Compound & Symmetry & System & Functional & Remark & Result \\
\hline
B2 Ca1 Rh2 & No. 70 & - & PBEsol+DMFT & - & max. long-lived d moment (PM state) 0.038 μB; largest equal-time local magnetic moment of any d shell 1.210 μB; quasiparticle mass enhancement 1.032 \\
Al1 Fe2 & No. 164 & - & PBEsol+DMFT & - & max. long-lived d moment (PM state) 1.717 μB; largest equal-time local magnetic moment of any d shell 2.274 μB \\
Co4 Fe1 Ni1 & No. 156 & - & PBEsol+DMFT & - & max. long-lived d moment (PM state) 1.650 μB; largest equal-time local magnetic moment of any d shell 2.337 μB; quasiparticle mass enhancement 2.375 \\
Fe7 Mn1 N2 & No. 139 & - & PBEsol+DMFT & - & max. long-lived d moment (PM state) 2.900 μB; largest equal-time local magnetic moment of any d shell 3.254 μB \\
N3 V1 W2 & No. 155 & - & PBEsol+DMFT & - & max. long-lived d moment (PM state) 0.242 μB; largest equal-time local magnetic moment of any d shell 1.734 μB; quasiparticle mass enhancement 1.176 \\
Ag2 Cr1 In1 O4 & No. 12 & - & PBEsol+DMFT & not the ground state & max. long-lived d moment (PM state) 2.948 μB; largest equal-time local magnetic moment of any d shell 3.081 μB \\
Al1 Cu1 Ni1 Ta1 & No. 216 & on the lattice of TaIrCuAl & PBEsol+DMFT & - & max. long-lived d moment (PM state) 0.042 μB; largest equal-time local magnetic moment of any d shell 1.025 μB; quasiparticle mass enhancement 1.109 \\
RuIr5 & Cmmm & +1% biaxial strain in the (001) plane & PBEsol+DMFT & - & max. long-lived d moment (PM state) 0.120 μB; largest equal-time local magnetic moment of any d shell 1.572 μB; quasiparticle mass enhancement 1.041 \\
delta′-NbN & No. 194 & - & PBEsol+DMFT & - & max. long-lived d moment (PM state) 0.000 μB; largest equal-time local magnetic moment of any d shell 1.565 μB; quasiparticle mass enhancement 1.072 \\
Al3 Mn1 Rh2 & No. 123 & +3% biaxial strain in the (110) plane & PBEsol+DMFT & - & max. long-lived d moment (PM state) 2.785 μB; largest equal-time local magnetic moment of any d shell 3.118 μB \\
SrTiSb & I4/mmm & - & PBEsol+DMFT & - & max. long-lived d moment (PM state) 0.903 μB; largest equal-time local magnetic moment of any d shell 1.863 μB; quasiparticle mass enhancement 1.875 \\
Cr1 N1 Y2 & No. 166 & -1.5% biaxial strain in the (0001) plane & PBEsol+DMFT & - & max. long-lived d moment (PM state) 4.711 μB; largest equal-time local magnetic moment of any d shell 4.748 μB \\